Computed values

Calculations on a C atom (in C3H9Si; bonded to 3 H and Si; C-Si 1.85 Å; one of 2 alike) of the adsorbed product of the step SiMe3Cl → SiMe3* + Cl* on bare, unpassivated (0001) surface of the α polymorph of Al$_{2}$O$_{3}$ (coverage 0.73 per nm²) with PBEsol ΔSCF on r2SCAN+rVV10 geometries (remark: not checked against measurements; the product may have lower forms) yield a core-level C 1s binding-energy shift (relative to C bonded to 3 H and Si in gaseous SiMe3Cl) of -1.76 eV.